DFT results

compound	symmetry	case	theory	remark	relative energy E_rel (reference: Pm3̄m structure) [meV atom⁻¹]
cubic PbTiO3	Pm-3m	started as Pmmm	DFT-LDA	doubtful: it includes the strain energy of another functional's geometry	0.05
hcp Si	P63/mmc	-	LAK	doubtful: it includes the strain energy of another functional's geometry	215.6
rhombohedral strontium zirconium oxide	R3m	-	DFT (PBE)	-	-2.63
tausonite (strontium titanium oxide)	-	starting symmetry: Pmmm	rigid-ion Morse (force field)	-	0.00
rhombohedral BaTiO3	R3m	-	DFT (PBE)	-	-13.36
B1 rubidium fluoride	-	-	PBE+D3(BJ)	doubtful: it includes the strain energy of another functional's geometry	-77.42
tetragonal calcium zirconium oxide	I4/mcm	-	PW91	doubtful: it includes the strain energy of another functional's geometry	-111.0
T1-phase NaNbO3	Cmcm	-	DFT (PBE)	doubtful: it includes the strain energy of another functional's geometry	-11.30
tetragonal lead hafnate	P4mm	-	DFT (PBEsol)	doubtful: it includes the strain energy of another functional's geometry	-27.94
cubic rhenium trioxide	-	R3̄c symmetry prior to optimization	MACE-MPA-0 (machine-learned potential)	-	0.00
tetragonal arsenic	P4/mmm	-	CHGNet 0.3.0 (machine-learned potential)	doubtful: it includes the strain energy of another functional's geometry	-0.26
PbZrO3	P4mm	-	r2SCAN meta-GGA	-	-41.18